DFT results

When the Pd_i defect in trimolybdenum silicide (Pm-3n) is calculated with DFT (r2SCAN), the Bader charge of Pd is -1.62 e, the magnetic moment of Pd is 0 μB, the relaxation volume is 23.1 Å³, the shortest Pd-Si distance is 2.11 Å and the shortest Pd-Mo distance is 2.48 Å.
We ran r²SCAN on r²SCAN+rVV10 geometries on a surface Pd atom (bonded to H and 9 Pd, and to Si of the adsorbate; 0.1 Å above the adsorbate-free surface's top heavy atom) beside reacted SiH2I2 (split into SiH (on Pd), H (on Pd) and 2 × I (on Pd)) on bare Pd(111) (coverage 0.95 per nm²) (remark: other products may be lower) and found that its Bader charge of Pd (ground state) is -0.30 e and its Bader charge of Pd (with the core hole, counting its charge) is -0.03 e.
When amorphous TiB2 with one added Pd atom (seeded in the largest open-volume sites and relaxed, site-averaged) is calculated with DFT (r2SCAN) (remark: a learned potential made the glass), the Bader charge of Pd (at rest) is -0.39 e, the Bader volume of Pd (at rest) is 16.1 Å³, the magnetic moment of Pd (at rest) is 0 μB and the distance from Pd to its nearest atom (at rest) is 2.16 Å.
When the Pd_Al defect in rhodium aluminide (Pm-3m) is calculated with DFT (r2SCAN), the Bader charge of Pd is -0.40 e, the magnetic moment of Pd is 0 μB, the relaxation volume is 3.1 Å³, the shortest Pd-Rh distance is 2.67 Å and the shortest Pd-Al distance is 2.92 Å.
We ran DFT (r2SCAN) on interstitial Pd in ZrSi2 (Cmcm) and found that its Bader charge of Pd is -1.75 e, its magnetic moment of Pd is 0 μB, its relaxation volume is 17.6 Å³, its shortest Pd-Si distance is 2.33 Å and its shortest Pd-Zr distance is 2.96 Å.
We ran DFT (r2SCAN) on Pd diffusion via vacancies in ruthenium monosilicide (Pm-3m) (substitutional on the Ru site, paired with V_Ru) and found that its Bader charge of Pd (at the transition state) is -0.71 e, its magnetic moment of Pd (at the transition state) is 0 μB, its relaxation volume (at the transition state) is 5.4 Å³, its shortest Pd-Si distance (at the transition state) is 2.52 Å and its shortest Pd-Ru distance (at the transition state) is 2.85 Å.
When an extra Pd atom in amorphous HfO2 (charge +1, mean over cells' lowest sites) is calculated with DFT (r2SCAN) (remark: a learned potential made the glass), the Bader charge of Pd is 0.54 e and the net spin moment is 1 μB.